| formula | space group | case | functional | remark | result |
|---|---|---|---|---|---|
| tetragonal Ti2Co4GaAl | P4/mmm, tetragonal | - | PBEsol | - | density of states within about 0.2 eV of the Fermi level 0.613 states/eV per atom; spin polarisation near the Fermi level 31.92 %; largest spin moment on one atom 0.416 μB |
| tetragonal MnFeAu4Ga2 | P4/mmm, tetragonal | cell parameters taken from MnFePt4Ga2 | PBEsol | - | density of states within about 0.2 eV of the Fermi level 0.715 states/eV per atom; spin polarisation near the Fermi level -51.38 %; largest spin moment on one atom 3.480 μB; magnetocrystalline anisotropy (positive for an easy axis) 0.027 meV/atom; magnetocrystalline anisotropy per volume (positive for an easy axis) 0.302 MJ/m³; orbital moment of the most magnetic element -0.035 μB |
| CaCuAs | P-6m2 | - | AM05 | - | density of states within about 0.2 eV of the Fermi level 0.279 states/eV per atom; mean Fermi velocity 4.191 10⁵ m/s |
| NbAg2 | P6/mmm | +2.25% shear strain between [0001] and [1-100] | PBEsol | - | density of states within about 0.2 eV of the Fermi level 0.315 states/eV per atom; mean Fermi velocity 5.037 10⁵ m/s; energy relative to the unstrained cell 1.081 meV/atom; shear stress 0.927 GPa |
| Ti2TaIr | P4/mmm | - | vdW-DF-C09 | - | density of states within about 0.2 eV of the Fermi level 0.901 states/eV per atom; mean Fermi velocity 3.566 10⁵ m/s |
| hexagonal Ti3N | P6_322, hexagonal | - | WC | doubtful: the average over energy may be far from the value at the Fermi level itself, and can even change the other way | density of states within about 0.2 eV of the Fermi level 0.586 states/eV per atom |
| orthorhombic Rh5Pt | Cmmm, orthorhombic | - | HSEsol | - | density of states within about 0.2 eV of the Fermi level 0.928 states/eV per atom |
| tetragonal Sc5Ag4Sn | P4/mmm, tetragonal | - | r2SCAN | doubtful: the average over energy may be far from the value at the Fermi level itself, and can even change the other way | density of states within about 0.2 eV of the Fermi level 0.788 states/eV per atom |